Formula; Symmetry; System; lab value; Method; Computed band gap [eV]
ZnO; P3m1; -; ZnO (hexagonal): band gap 3.2 eV (300 K, direct); r²SCAN; 1.16
Al₂PAs; Pmc2₁; -; -; DD-RSH-CAM; 2.45
Na3ScP2O8; C2/m; -; -; HSE; 6.34
AlB7N8; P3m1; +0.5% biaxial strain in the (0001) plane; -; RS-DDH; 5.10
GaAl4P2As3; I-4m2; -; -; GGA-PBEsol; 1.36
In3AlPSb3; Amm2; on the lattice of In3AlAsSb3; -; HSE12s; 0.35
Mg₂Cd₂Hg₂TeS₅; C2; +1.5% axial strain in the [010] direction; -; LAK; 1.30
GaBNP; P3m1; -1.5% biaxial strain in the (10-10) plane; -; vdW-DF-cx; 0.50